- monoclinic Sn3S2Se4 (Cm): MACE-MPA-0+D3(BJ) (machine-learned potential) volume 25 Å³/atom
- tetragonal TiTaNbC3 (I4mm), neutral vacant Ti site, 30-atom cell: r2SCAN meta-GGA density of states within about 0.4 eV of the Fermi level 0.256 states/eV per atom
- AlSb, (110)-oriented film, about 9 Å thick: HSE06@PBE ionization energy 5.1 eV
- AgLiCl2 (R-3m), (10-10) surface, 6.4 Å film: DFT (PBEsol) ionization energy 5.9 eV
- HfMoSe2Te2, 2D sheet: HSE06 hybrid DFT (remark: doubtful: this k-mesh is coarse for a metal) work function 4.7 eV
- W2MoGeSi5 (Cm), neutral Mo-on-W antisite (next to 3 Ge and 7 Si), 27-atom cell: AM05 density of states within about 0.4 eV of the Fermi level 0.140 states/eV per atom
- orthorhombic Zr8C3N5 (Cmm2), Zr-site Nb (site 2 of 4), 12.5% Nb: DFT (PBE) lattice constant a 6.526 Å, lattice constant b 9.228 Å, lattice constant c 6.527 Å, mean distance from the doped site to its 6 nearest neighbours 2.292 Å, change in volume per atom -1.569 %
- Si2N2O (Cmc21), (010) surface, 8.3 Å film: DFT (PBE) electron affinity 3.6 eV